Calculated properties

Within DFT (LDA), La,Ti-codoped polar orthorhombic (Pca2_1) HfO2 with La on 12.5% and Ti on 6.25% of the cation sites and compensating vacancies on 3.12% of the O sites (no applied stress, Hf26La4Ti2O62 quasirandom supercell (one configuration), homogeneous reversal via polar-spacer layer interchange) (remark: not checked against measurements; the polar phase is strongly distorted) is found to have an energy of the reversed state relative to the start, with the dopants left in place of 14.1 meV per formula unit and a spontaneous polarization (half the charge switched along c) of 39.0 μC/cm².
magnesium-doped HfO2 in the polar Pca2_1 phase, Mg on 3.12% of cation sites with compensating V_O on 1.56% of O sites (no applied stress, Hf31MgO63 quasirandom supercell (one configuration), homogeneous reversal via polar-spacer layer interchange) was studied in DFT (r2SCAN) (remark: not checked against measurements), where its energy of the reversed state relative to the start, with the dopants left in place equals 17.4 meV per formula unit and its spontaneous polarization (half the charge switched along c) equals 49.1 μC/cm².
Zr-doped polar orthorhombic (Pca2_1) HfO2 with Zr on 50% of cation sites, the dopants filling adjacent cation planes normal to the polar phase's c axis in turn (polarization flipped uniformly in a stress-free Hf16Zr16O64 cell, polar layers and nonpolar spacers trading roles) was studied in r2SCAN+rVV10 (remark: not checked against measurements), where its energy of the reversed state relative to the start, with the dopants left in place equals 0.0 meV per formula unit and its spontaneous polarization (half the charge switched along c) equals 53.7 μC/cm².
polar orthorhombic (Pca21) HfO2 with Ce on 18.8% of the cation sites (stress-free, one quasi-random Hf26Ce6O64 cell, uniform polarization reversal with the polar and spacer layers swapping roles) was studied in DFT (LDA) (remark: not checked against measurements), where its energy of the reversed state relative to the start, with the dopants left in place equals 1.9 meV per formula unit and its spontaneous polarization (half the charge switched along c) equals 47.1 μC/cm².
lead-doped HfO2 in the polar Pca2_1 phase, Pb on 3.12% of cation sites with compensating V_O on 1.56% of O sites (no applied stress, Hf31PbO63 quasirandom supercell (one configuration), homogeneous reversal via polar-spacer layer interchange) was studied in DFT (LDA) (remark: not checked against measurements), where its energy of the reversed state relative to the start, with the dopants left in place equals 27.2 meV per formula unit and its spontaneous polarization (half the charge switched along c) equals 53.7 μC/cm².
Within DFT-PBEsol, boron-doped ZrO2 in the polar Pca2_1 phase, B on 6.25% of cation sites with compensating V_O on 1.56% of O sites (zero pressure, single Zr30B2O63 SQS realization, uniform (no nucleation or domain walls) switching via Pbcm with through-plane O displacement past the cations) (remark: not checked against measurements) is found to have an energy of the reversed state relative to the start, with the dopants left in place of 13.9 meV per formula unit and a spontaneous polarization (half the charge switched along c) of 62.5 μC/cm².
polar o-Hf0.5Zr0.5O2 with 9.38% of the cations replaced by Ge (no applied stress, Zr15Hf14Ge3O64 quasirandom supercell (one configuration), homogeneous reversal via polar-spacer layer interchange) was studied in r2SCAN+rVV10 (remark: not checked against measurements), where its energy of the reversed state relative to the start, with the dopants left in place equals -0.7 meV per formula unit and its spontaneous polarization (half the charge switched along c) equals 38.9 μC/cm².
calcium-doped HfO2 in the polar Pca2_1 phase, Ca on 3.12% of cation sites with compensating V_O on 1.56% of O sites ((111) epitaxial film, biaxial strain of +3%, alloy modelled by one Hf31CaO63 SQS, spatially uniform switching where the spacer layers turn polar and the polar layers turn into spacers) was studied in DFT-PBEsol (remark: not checked against measurements), where its energy of the reversed state relative to the start, with the dopants left in place equals 7.9 meV per formula unit and its spontaneous polarization (half the charge switched along c) equals 42.0 μC/cm².
wurtzite-structure AlN with 37.5% of its cation sites occupied by Sc (zero stress, one Al30Sc18N48 SQS supercell, coherent switching path through the planar layered-hexagonal structure) was studied in DFT (r2SCAN) (remark: not checked against measurements), where its energy of the reversed state relative to the start, with the dopants left in place equals -0.6 meV per formula unit.
Within r2SCAN+rVV10, La,Ce-codoped polar orthorhombic (Pca2_1) HfO2 with La on 6.25% and Ce on 3.12% of the cation sites and compensating vacancies on 1.56% of the O sites (no applied stress, Hf29La2CeO63 quasirandom supercell (one configuration), homogeneous reversal via polar-spacer layer interchange) (remark: not checked against measurements) is found to have an energy of the reversed state relative to the start, with the dopants left in place of 19.3 meV per formula unit and a spontaneous polarization (half the charge switched along c) of 45.4 μC/cm².
ferroelectric orthorhombic (Pca2_1) HfO2 with 3.12% uncompensated oxygen vacancies (per O site) (polarization flipped uniformly in a stress-free Hf32O62 cell, polar layers and nonpolar spacers trading roles) was studied in DFT (r2SCAN) (remark: not checked against measurements), where its energy of the reversed state relative to the start, with the dopants left in place equals 14.9 meV per formula unit and its spontaneous polarization (half the charge switched along c) equals 52.6 μC/cm².
Within DFT (LDA), wurtzite Al0.67Sc0.33N with La on 8.33% of the cation sites ((0001) film at -2% biaxial strain, one quasi-random Al28Sc16La4N48 cell, uniform polarization reversal through the layered hexagonal structure) (remark: not checked against measurements) is found to have an energy of the reversed state relative to the start, with the dopants left in place of 13.0 meV per formula unit and a spontaneous polarization (half the charge switched along c) of 116.2 μC/cm².
Within DFT (LDA), polar orthorhombic (Pca21) ZrO2 with Ti on 6.25% of the cation sites ((001) film at +2% biaxial strain, one quasi-random Zr30Ti2O64 cell, uniform polarization reversal with the polar and spacer layers swapping roles) (remark: not checked against measurements) is found to have an energy of the reversed state relative to the start, with the dopants left in place of 0.0 meV per formula unit and a spontaneous polarization (half the charge switched along c) of 47.4 μC/cm².
polar orthorhombic (Pca21) Hf0.25Zr0.75O2 with uncompensated vacancies on 6.25% of the O sites (stress-free, one quasi-random Zr24Hf8O60 cell, uniform polarization reversal through the tetragonal structure) was studied in DFT (LDA) (remark: not checked against measurements; an electronic state is unsure), where its energy of the reversed state relative to the start, with the dopants left in place equals 10.6 meV per formula unit.
Y,Sc-codoped polar orthorhombic (Pca2_1) HfO2 with Y on 3.12% and Sc on 3.12% of the cation sites and compensating vacancies on 1.56% of the O sites (no applied stress, Hf30YScO63 quasirandom supercell (one configuration), homogeneous reversal via polar-spacer layer interchange) was studied in r2SCAN+rVV10 (remark: not checked against measurements), where its energy of the reversed state relative to the start, with the dopants left in place equals 16.4 meV per formula unit and its spontaneous polarization (half the charge switched along c) equals 50.5 μC/cm².
Within DFT (r2SCAN), Gd,Sc-codoped polar orthorhombic (Pca2_1) HfO2 with Gd on 3.12% and Sc on 3.12% of the cation sites and compensating vacancies on 1.56% of the O sites (no applied stress, Hf30GdScO63 quasirandom supercell (one configuration), homogeneous reversal via polar-spacer layer interchange) (remark: not checked against measurements) is found to have an energy of the reversed state relative to the start, with the dopants left in place of 18.0 meV per formula unit and a spontaneous polarization (half the charge switched along c) of 48.7 μC/cm².